First-principles data

monoclinic strontium indate (C2/m); r2SCAN+D3(BJ); density 6.599 g cm⁻³; nearest-neighbor distance averaged over all atoms 2.122 angstrom; cell parameter a 4.593 angstrom; lattice constant b 4.593 angstrom; length of lattice vector c 9.381 angstrom; lattice angle β of the conventional cell 104.2 degrees
tetragonal MgZr2ScRu2 (I4/mmm); r²SCAN; density 6.625 g cm⁻³; nearest-neighbor distance averaged over all atoms 2.847 angstrom; cell parameter a 4.622 angstrom; length of lattice vector c 21.30 angstrom
hexagonal Cd4ScAlO7 (P63/mmc); r²SCAN; density 5.814 g cm⁻³; nearest-neighbor distance averaged over all atoms 2.081 angstrom; cell parameter a 3.408 angstrom; length of lattice vector c 35.98 angstrom; ⟨d⟩ from the Cd site to its 4 NNs 2.170 angstrom
tetragonal CuIn2S4 (I-4); PBEsol; density 4.472 g cm⁻³; nearest-neighbor distance averaged over all atoms 2.325 angstrom; cell parameter a 5.328 angstrom; length of lattice vector c 11.03 angstrom; ⟨d⟩ from the Cu site to its 4 NNs 2.266 angstrom
rhombohedral TlPbBr3 (R-3c); r²SCAN; density 5.698 g cm⁻³; nearest-neighbor distance averaged over all atoms 3.056 angstrom; cell parameter a 8.270 angstrom; length of lattice vector c 19.23 angstrom; minimum nearest-neighbour distance for Pb 3.003 angstrom
tetragonal Ti4Ni5Ga (P4/mmm); r²SCAN; density 7.028 g cm⁻³; nearest-neighbor distance averaged over all atoms 2.561 angstrom; cell parameter a 2.991 angstrom; average Ni-site bond length (first coordination sphere) 2.667 angstrom
monoclinic BaVO3 (P21/m); PBEsol; density 4.705 g cm⁻³; nearest-neighbor distance averaged over all atoms 1.941 angstrom; cell parameter a 6.051 angstrom; lattice constant b 4.053 angstrom; length of lattice vector c 7.408 angstrom; lattice angle β of the conventional cell 113.4 degrees
monoclinic In6AlAs2P5 (Cm); r²SCAN; density 4.724 g cm⁻³; nearest-neighbor distance averaged over all atoms 2.521 angstrom; cell parameter a 13.84 angstrom; lattice constant b 4.166 angstrom; length of lattice vector c 12.51 angstrom; lattice angle β of the conventional cell 95.72 degrees
monoclinic FeMn2S4 (C2/m); PBEsol; density 5.494 g cm⁻³; nearest-neighbor distance averaged over all atoms 2.215 angstrom; cell parameter a 11.10 angstrom; lattice constant b 3.188 angstrom; length of lattice vector c 5.557 angstrom; lattice angle β of the conventional cell 115.4 degrees
Ga2AlPSe3 (Cm); HSE06; density 4.356 g cm⁻³; nearest-neighbor distance averaged over all atoms 2.364 angstrom; cell parameter a 12.89 angstrom; lattice constant b 3.844 angstrom; length of lattice vector c 6.764 angstrom; lattice angle β of the conventional cell 98.80 degrees
cubic germanium selenide (F-43m); r2SCAN+rVV10; density 4.111 g cm⁻³; nearest-neighbor distance averaged over all atoms 2.709 angstrom; cell parameter a 6.257 angstrom; minimum nearest-neighbour distance for Ge 2.709 angstrom [measured: GeSe (Pnma): density 5.6 g/cm³]
orthorhombic Mg2Si3 (Pnnm); r²SCAN; density 2.303 g cm⁻³; nearest-neighbor distance averaged over all atoms 2.527 angstrom; cell parameter a 5.673 angstrom; lattice constant b 6.461 angstrom; length of lattice vector c 5.226 angstrom; average Si-site bond length (first coordination sphere) 2.396 angstrom
trigonal Ti5Cu3Ru2 (P3m1); r²SCAN; density 7.041 g cm⁻³; nearest-neighbor distance averaged over all atoms 2.618 angstrom; cell parameter a 2.844 angstrom; length of lattice vector c 21.28 angstrom; ⟨d⟩ from the Ru site to its 12 NNs 2.716 angstrom
monoclinic GaInO3 (P2/m); PBEsol; density 4.340 g cm⁻³; nearest-neighbor distance averaged over all atoms 1.864 angstrom; cell parameter a 5.039 angstrom; lattice constant b 3.289 angstrom; length of lattice vector c 10.74 angstrom; lattice angle β of the conventional cell 91.91 degrees
trigonal TiPt3Se6Te2 (P3m1); r2SCAN+D3(BJ); density 8.410 g cm⁻³; nearest-neighbor distance averaged over all atoms 2.568 angstrom; cell parameter a 3.780 angstrom; length of lattice vector c 21.74 angstrom; ⟨d⟩ from the Ti site to its 6 NNs 2.606 angstrom
monoclinic Pb2SnZnTe4 (Pm); HSE06; density 5.948 g cm⁻³; nearest-neighbor distance averaged over all atoms 2.837 angstrom; cell parameter a 6.655 angstrom; lattice constant b 4.328 angstrom; length of lattice vector c 11.19 angstrom; lattice angle β of the conventional cell 106.2 degrees
cubic CaMg (Pm-3m); r²SCAN; density 1.706 g cm⁻³; nearest-neighbor distance averaged over all atoms 3.440 angstrom; cell parameter a 3.972 angstrom; ⟨d⟩ from the Mg site to its 8 NNs 3.440 angstrom
cubic AlRu7 (Fm-3m); r²SCAN; density 11.18 g cm⁻³; nearest-neighbor distance averaged over all atoms 2.682 angstrom; cell parameter a 7.586 angstrom; ⟨d⟩ from the Al site to its 12 NNs 2.682 angstrom
orthorhombic Li3UO4 (Pmmm); PBEsol; density 5.935 g cm⁻³; nearest-neighbor distance averaged over all atoms 2.071 angstrom
Pt3PdIn2 (P4/mmm); PBEsol; density 15.53 g cm⁻³; nearest-neighbor distance averaged over all atoms 2.786 angstrom; cell parameter a 2.979 angstrom; ⟨d⟩ from the Pd site to its 12 NNs 2.840 angstrom
orthorhombic Cu3AgO4 (Cmmm); r²SCAN; density 6.459 g cm⁻³; nearest-neighbor distance averaged over all atoms 1.934 angstrom; cell parameter a 5.721 angstrom; lattice constant b 10.65 angstrom; length of lattice vector c 3.058 angstrom
cubic TiCo (Pm-3m), biaxial ε_∥ = +1%, (110) plane; PBEsol; density 6.913 g cm⁻³; nearest-neighbor distance averaged over all atoms 2.537 angstrom; shortest Co nearest-neighbour distance 2.537 angstrom; maximum first-shell Co–neighbour separation r_max 2.572 angstrom; lattice strain perpendicular to the (110) planes -1.047 %
C2CuN2Se2 (C2/m); r2SCAN+D3(BJ); density 3.669 g cm⁻³; nearest-neighbor distance averaged over all atoms 1.537 angstrom; cell parameter a 12.14 angstrom; lattice constant b 3.534 angstrom; length of lattice vector c 5.797 angstrom; lattice angle β of the conventional cell 95.70 degrees
trigonal BaMoAsO6 (P-31c); r²SCAN; density 5.130 g cm⁻³; nearest-neighbor distance averaged over all atoms 1.961 angstrom; cell parameter a 5.165 angstrom; length of lattice vector c 11.32 angstrom
Cu2Sc4AsPSe4 (C222); r²SCAN; density 4.001 g cm⁻³; nearest-neighbor distance averaged over all atoms 2.511 angstrom; cell parameter a 5.922 angstrom; lattice constant b 17.24 angstrom; length of lattice vector c 5.925 angstrom; ⟨d⟩ from the Sc site to its 4 NNs 2.588 angstrom
K2Au2TiSe4 (C222); HSE06; density 5.601 g cm⁻³; nearest-neighbor distance averaged over all atoms 2.693 angstrom; cell parameter a 6.077 angstrom; lattice constant b 13.48 angstrom; length of lattice vector c 6.052 angstrom; ⟨d⟩ from the Au site to its 4 NNs 2.617 angstrom
orthorhombic URh2Ga2 (Fmmm); PBEsol; density 11.39 g cm⁻³; nearest-neighbor distance averaged over all atoms 2.568 angstrom; cell parameter a 5.846 angstrom; lattice constant b 5.858 angstrom; length of lattice vector c 9.931 angstrom; ⟨d⟩ from the Ga site to its 5 NNs 2.428 angstrom
orthorhombic NbRu4Al3 (Cmmm); r²SCAN; density 8.623 g cm⁻³; nearest-neighbor distance averaged over all atoms 2.604 angstrom; cell parameter a 6.049 angstrom; lattice constant b 12.17 angstrom; length of lattice vector c 6.051 angstrom; ⟨d⟩ from the Nb site to its 8 NNs 2.651 angstrom
hexagonal In2SnP (P63/mmc); r²SCAN; density 6.411 g cm⁻³; nearest-neighbor distance averaged over all atoms 2.830 angstrom; cell parameter a 3.890 angstrom; length of lattice vector c 15.00 angstrom; ⟨d⟩ from the P site to its 6 NNs 2.723 angstrom
HfPdAu (I4mm); r²SCAN; density 15.21 g cm⁻³; nearest-neighbor distance averaged over all atoms 2.825 angstrom; cell parameter a 3.487 angstrom; length of lattice vector c 8.651 angstrom; ⟨d⟩ from the Au site to its 10 NNs 2.869 angstrom
orthorhombic chromium ditelluride (Pnnm); PBEsol (remark: not the ground state); density 7.352 g cm⁻³; nearest-neighbor distance averaged over all atoms 2.626 angstrom; cell parameter a 5.535 angstrom; lattice constant b 6.513 angstrom; length of lattice vector c 3.849 angstrom; ⟨d⟩ from the Cr site to its 6 NNs 2.634 angstrom
trigonal LaScCu2O4 (P-3m1); HSE06; density 5.000 g cm⁻³; nearest-neighbor distance averaged over all atoms 1.941 angstrom; cell parameter a 3.546 angstrom; length of lattice vector c 11.44 angstrom; ⟨d⟩ from the Sc site to its 6 NNs 2.232 angstrom